First-principles data

Crystal; Space group; System; Method; Remark; Electron affinity [eV]
Cu2LaF6(010) surface; C2/m; t_film = 6.1 Å; PBEsol; -; 5.47
ZnCd2Se3(010) surface; Imm2; t_film = 6.3 Å; HSE12; -; 3.53
HgPdTl2Cl6(010) surface; C2/m; t_film = 10.2 Å; rSCAN; -; 4.83
La2LuScO6; P3m1; (11-20) surface, 7.4 Å film; sX-LDA; -; 1.24
barium silicofluoride(11-20) surface; R-3m; t_film = 7.2 Å; r2SCAN; -; 1.05
GaIn2P2Sb(100) surface; I-4m2; t_film = 8.4 Å; SCAN+rVV10; -; 4.07
BiMnS2Cl(010) surface; Pnma; t_film = 3.8 Å; PBEsol; not the ground state; 4.49
PdBaO3(11-20) surface; P6_3mc; t_film = 5.7 Å; HSE06; -; 2.51
TiRbSe2; -; (001) slab, around 8 Å in thickness, indices relative to the ordered structure's axes, outermost Se exchanged for S; r2SCAN; -; 3.65
ordered Sr0.5Ca0.5I2; P2/m; 2D sheet, number of layers: 1; HSE06+D3; -; 2.39
CaSr2I6; -; sulfur incorporated on the iodine sublattice (next to 2 Ca and 1 Sr) in a sheet, substituted fraction x = 1/18; HSEsol; -; 5.16
Hg3SSe2(010) surface; Cc; t_film = 6.4 Å; HSEsol; -; 4.47
BiSO(100) surface; I4/mmm; t_film = 3.9 Å; r2SCAN+D3(BJ)-ATM; -; 3.36
K2LiInAs2; Cmce; (110) surface, 9.9 Å film; optPBE-vdW; -; 3.00
ZnBe2Se3(010) surface; Cc; t_film = 16.9 Å; optB86b-vdW; -; 3.40
AlGaInAs3(11-20) surface; P3m1; t_film = 10.3 Å; MGGAC; -; 4.22
ordered CdSe0.5Te0.5(100) surface; P4/nmm; t_film = 4.2 Å; PBEsol+D3(BJ); -; 4.13
Ge2AlTaO6; -; 2D sheet; LDA; -; 3.32
RbCsBr2F2(100) surface; I4mm; t_film = 8.3 Å; r2SCAN; -; 2.96
V3PO7(11-20) surface; R3m; t_film = 12.0 Å; r2SCAN+D3(BJ)-ATM; -; 4.01
Ga2In6TeSe7; -; neutral tellurium on the gallium site (next to 1 In, 1 Se and 2 Te) in a sheet, periodic cell with 32 atoms; AM05; -; 4.78
Al2BAs3(100) surface; Imm2; t_film = 11.2 Å; LDA; -; 4.40
Cd4ZnS5; Imm2; (100) surface, 6.1 Å film; PBEsol; -; 4.05
Zr2HfS6; R-3; 2D sheet, N = 2 layers; r2SCAN+D3(BJ); -; 5.25
BiLaCa2O6(11-20) surface; R-3; t_film = 12.0 Å; HSE06; -; 3.23
WLa2N4(010) surface; Fddd; t_film = 13.3 Å; HSE06; -; 2.65
boron monoselenide; -; 2D sheet; r2SCAN+D3(BJ)-ATM; -; 2.87
manganese dibromide; P6_3mc; 2D sheet, number of layers: 1; rev-vdW-DF2; -; 4.75
CuC4N2H4Cl2; -; 2D sheet; PBEsol; -; 4.81
ordered InP0.75Sb0.25(11-20) surface; R3m; t_film = 10.7 Å; r2SCAN; -; 3.99
Cd2Zn3S3Se2; Imm2; (100) surface, 4.0 Å film; r2SCAN; -; 3.40
Ag4TeO5(001) surface; I4/m; t_film = 3.9 Å; r2SCAN+SOC; -; 5.26